First-principles data

PBEsol gives ordered Mg0.5Cd0.5S0.25Se0.75 (space group P3m1) a single-crystal elastic constant C13 of 37.77 GPa, a single-crystal elastic constant C33 of 78.17 GPa, a single-crystal elastic constant C44 of 13.56 GPa, a Poisson's ratio from the Hill-averaged bulk and shear moduli of 0.366, a polycrystalline longitudinal sound velocity of 4.095 km/s and an aggregate shear-wave velocity V_S of 1.884 km/s.
PBEsol predicts that Rh2Ge (space group P-62m) (constrained to the Pd2Ge lattice) has an electronic DOS in a window of about ±0.2 eV centered on the Fermi energy of 1.165 states/eV per atom.